First-principles data

[RPBE//rev-vdW-DF2] reaction Ti(NH3)CpCl2* → TiCpCl2* + NH3* on N/Ti-terminated TiN(100) (remark: this method puts whole depositions too far uphill): reaction energy relative to isolated adsorbed species, without coadsorbate interactions = -0.98 eV
[optB88-vdW//rev-vdW-DF2] the reaction (Cp)* → cyclo[CCHCHCHCH]* + H* on Rh(111) precovered with 4.0 CO per nm², 1.01 nm² cell (remark: not checked against measurements): reaction energy relative to isolated adsorbed species, without coadsorbate interactions = 0.90 eV
[optB88-vdW//rev-vdW-DF2] AlHI2* → AlHI* + I* step on the Al-terminated γ-TiAl(110) slab (remark: this method puts whole depositions too far uphill): reaction energy relative to isolated adsorbed species, without coadsorbate interactions = 0.21 eV
[rev-vdW-DF2//r2SCAN+rVV10] β-Si3N4(0001) with mixed NH2 (6.0 per nm²) and NH (6.0 per nm²) termination, reaction N-H* + N-SiH(NMe2)2* → (N)2SiH(NMe2)* + HNMe2 (later ligand exchange; following N-H* + SiH(NMe2)3 → N-SiH(NMe2)2* + HNMe2; the grafted Si is bonded to one NH of the surface), periodic surface cell, 1.50 nm² (remark: not checked against measurements): overall reaction energy to separated products, best site found = 0.91 eV
[rev-vdW-DF2//r2SCAN+rVV10] clean W(110) surface, reaction MoCl5 → MoCl4* + Cl* at a full inhibitor layer of benzaldehyde (bound by benzaldehyde → C7H5O* + ½ H2; 2.0 per nm²), simulation cell cross-section 1.48 nm² (remark: not checked against measurements; other bonds change too; the inhibitors move aside, over an unknown barrier): E(adsorbed products) − E(separated reactants) = -0.78 eV
[rev-vdW-DF2] reaction Co(tmeda)Cl2* → CoCl2* + tmeda* on Co(0001), tmeda: tetramethylethylenediamine (remark: this method puts whole depositions too far uphill; a bond is so stretched that an adsorbate may be little more than its pieces): reaction energy relative to isolated adsorbed species, without coadsorbate interactions = 0.37 eV
[optB88-vdW//r2SCAN+rVV10] a-SiO2 (4.1 OH/nm²), reaction O-H* + Si(OH)(OtBu)3 → O-Si(OtBu)3* + H2O (Si(OH)(OtBu)3 = tris(tert-butoxy)(hydroxy)silane), simulation cell cross-section 1.45 nm² (remark: not checked against measurements; one patch of a glass that a learned potential made; the slab has a lower form): E(adsorbed products) − E(separated reactants) = -1.40 eV, reaction energy from the separated reactants to the separated products = -1.31 eV, product desorption energy = 0.09 eV
[rev-vdW-DF2] the reaction cyclo[C(CH2CH3)(O)CHCHCHCH]* → (EtCp)* + O* on Ru(10-15) (remark: not checked against measurements): reaction energy relative to isolated adsorbed species, without coadsorbate interactions = -1.41 eV
[r2SCAN+rVV10] clean Cu(111) surface, reaction [CH3S]* + Hf(NMe2)4 → NMe2* + [CH3S]Hf(NMe2)3 (Hf(NMe2)4 = tetrakis(dimethylamido)hafnium) at a full inhibitor layer of methanethiol (bound by MeSH → CH3S* + ½ H2; 6.1 per nm²), simulation cell cross-section 1.48 nm² (remark: not checked against measurements): E(adsorbed products) − E(separated reactants) = 1.11 eV
[RPBE//rev-vdW-DF2] cleavage of surface-bound SiCl2N(C(CH3)(NCH3))(CH3) into SiClN(C(CH3)(NCH3))(CH3) and Cl adsorbates on MnP-type RhSi(011) with silicon termination (lattice constants b < a < c) (remark: not checked against measurements): reaction energy relative to isolated adsorbed species, without coadsorbate interactions = -0.77 eV
[r2SCAN+rVV10] bare Mo(110), reaction [O]* + Mo(CO)6 → [O]Mo(CO)5* + CO at a full inhibitor layer of butanoic acid (bound by nPrCOOH → C4H7O* + O* + ½ H2; 3.9 per nm²), 1.54 nm² cell (remark: not checked against measurements): E(adsorbed products) − E(separated reactants) = 0.60 eV
[RPBE//rev-vdW-DF2] the reaction CH3N* → CH3* + N* on Ni-terminated δ-Ni2Si(100) (axes b < a < c) (remark: not checked against measurements): reaction energy relative to isolated adsorbed species, without coadsorbate interactions = 0.55 eV
[optB88-vdW//rev-vdW-DF2] bond-breaking step that turns adsorbed CH3N(C)CH2CH2NCH3 into adsorbed CH3N(C)CH2CH2NCH2 plus hydrogen adatom on Al/Ni-terminated NiAl(110) (remark: not checked against measurements): reaction energy relative to isolated adsorbed species, without coadsorbate interactions = 0.12 eV
[rev-vdW-DF2] the reaction CoCp(CO)2* → Co(cyclo[CCHCHCHCH])(CO)2* + H* on Si-terminated CoSi2(111) (remark: this method puts whole depositions too far uphill): reaction energy relative to isolated adsorbed species, without coadsorbate interactions = -0.03 eV
[HSE06-D3(BJ)//r2SCAN+rVV10] a-HfO2 (6.7 OH/nm²), reaction [C2H3O2]* + Ru(tmm)(CO)3 → [C2H3O2]Ru(tmm)(CO)2* + CO (Ru(tmm)(CO)3 = tricarbonyl(trimethylenemethane)ruthenium) at a full inhibitor layer of acetic acid (bound by AcOH + OH* → C2H3O2* + H2O; 6.7 per nm²), less one molecule per cell,, simulation cell cross-section 1.19 nm² (remark: not checked against measurements; one patch of a glass that a learned potential made): E(adsorbed products) − E(separated reactants) = 0.49 eV, reaction energy from the separated reactants to the separated products = 0.69 eV
[optB88-vdW//rev-vdW-DF2] elementary step Al(N(CH3)2)2* + RhCl3* → Al(N(CH3)2)2Cl* + RhCl2* on RhAl(110) with mixed Al/Rh termination (remark: this method puts whole depositions too far uphill): reaction energy relative to isolated adsorbed species, without coadsorbate interactions = -1.23 eV
[HSE06-D3(BJ)//r2SCAN+rVV10] clean (11-20) face of GaN, reaction Ga(CH3)3(g) → Ga(CH3)2* + CH3* (dissociative adsorption; Ga(CH3)2 goes to the N atom and CH3 to the Ga atom) at two bonded surface atoms (bare Ga and bare N), periodic surface cell, 1.14 nm² (remark: not checked against measurements): reaction energy with the separated reactants as the zero of energy, to the product = -2.22 eV
[RPBE//rev-vdW-DF2] the reaction MoBr4* + SiI3* → MoBr3* + SiBrI3* on Si-terminated tetragonal MoSi2(112) (remark: this method puts whole depositions too far uphill): reaction energy relative to isolated adsorbed species, without coadsorbate interactions = -0.61 eV
[RPBE//rev-vdW-DF2] CH2NH2* → CHNH2* + H* on Ru/Si-terminated RuSi(110) with the CsCl structure (remark: not checked against measurements): reaction energy relative to isolated adsorbed species, without coadsorbate interactions = 0.26 eV
[optB88-vdW//rev-vdW-DF2] reaction Nb(CH3NCH2)(N(CH3)2)* → Nb(N(CH3)2)* + CH3NCH2* on Si-terminated NbSi2(10-12) (remark: this method puts whole depositions too far uphill): reaction energy relative to isolated adsorbed species, without coadsorbate interactions = 0.15 eV
[PBE0-D3(BJ) on r2SCAN+rVV10 geometries] a-SrTiO3, reaction Ti-O + H2O → Ti-OH + H-O of one molecule with one Ti-O bond, single site picked for low TS energy, d(Ti–O) = 1.8 Å, attacked Ti coordination 5 O, leaving O coordination 1 Ti + 3 Sr, angles to the bond at that O = 100°, 100°, 106° (remark: the same calculation in r2SCAN+rVV10 missed its lab check on reaction energies; a learned potential made the glass; other bonds change too; the search is unsure in glasses with a metal; the attacked bond doesn't fully break): E(product) − E(empty glass) − E(free molecule) = -0.84 eV
[rev-vdW-DF2] the reaction MoO(NH3)* → MoO* + NH3* on Mo/N-terminated β-Mo2N(001) (remark: this method puts whole depositions too far uphill; the program warned about an electronic state): reaction energy relative to isolated adsorbed species, without coadsorbate interactions = 0.16 eV
[r2SCAN+rVV10] amorphous TiO2 with 4.1 OH per nm², reaction O-H* + Ru(dmbd)(CO)3 → O-Ru(CO)3(dmbd·H)* (Ru(dmbd)(CO)3 = tricarbonyl(2,3-dimethylbutadiene)ruthenium), 1.46 nm² cell (remark: not checked against measurements; one patch of a glass that a learned potential made): E(adsorbed products) − E(separated reactants) = -0.73 eV
[r2SCAN+rVV10] clean Si(001)-2×1, strained by +1.5% in its plane, reaction Al (adatom) + Si (top layer) → Al (top layer) + Si (adatom) (an adatom's exchange into the top layer), 2.44 nm² cell (remark: not checked against measurements; a bare dimer is flat rather than buckled in some state; on this stretched face a flat dimer may be lower): E_rxn = 0.27 eV, reaction energy for forming the product at the most favorable site found = 0.17 eV